Calculated properties

Q: What does r2SCAN+rVV10 give for the reaction O-Sb(OEt)2* + H2S → O-Sb(OEt)(SH)* + EtOH (co-reactant's ligand exchange; following O-H* + Sb(OEt)3 → O-Sb(OEt)2* + EtOH; the grafted Sb is bonded to one O of the surface) on hydroxylated α-cristobalite SiO₂(101) with 4.9 single silanols per nm² (cell cross-section 1.63 nm² parallel to the surface)?
A: The zero-point correction to the activation barrier (from the adsorbed state) is -0.01 eV, the zero-point correction to the transition-state energy (relative to the separated reactants) is 0.05 eV, the zero-point correction to the adsorption energy before reaction is 0.06 eV and the zero-point correction to the reaction energy (from the separated reactants to the separated products) is 0.09 eV.